Simulation summary

We ran LAK on PtBaSb in P-6m2 (r2SCAN structure) (remark: without dispersion, so weakly bound layers or chains may lie too far apart) and found that its areal ballistic conductance for transport normal to the (0001) plane is 0.160 ×10¹⁵ S/m², its areal ballistic conductance for transport normal to the (10-10) plane is 0.485 ×10¹⁵ S/m², its areal ballistic conductance for transport normal to the (11-20) plane is 0.499 ×10¹⁵ S/m² and its areal ballistic conductance for transport normal to the (10-11) plane is 0.406 ×10¹⁵ S/m².
When C15 Ni2Zr (r2SCAN structure) is calculated with HSE06 (remark: the lattice has imaginary phonons at 295 K in one or more functionals), the areal ballistic conductance for transport normal to the (001) plane is 0.536 ×10¹⁵ S/m², the areal ballistic conductance for transport normal to the (110) plane is 0.565 ×10¹⁵ S/m² and the areal ballistic conductance for transport normal to the (111) plane is 0.583 ×10¹⁵ S/m².
We ran LAK on ZnPtSc in Cmcm (r2SCAN structure, axes a < c < b) and found that its areal ballistic conductance for transport normal to the (111) plane is 0.610 ×10¹⁵ S/m².
When ZrB12 in Fm-3m (r2SCAN structure) is calculated with PBEsol, the areal ballistic conductance for transport normal to the (001) plane is 0.505 ×10¹⁵ S/m², the areal ballistic conductance for transport normal to the (110) plane is 0.580 ×10¹⁵ S/m² and the areal ballistic conductance for transport normal to the (111) plane is 0.601 ×10¹⁵ S/m².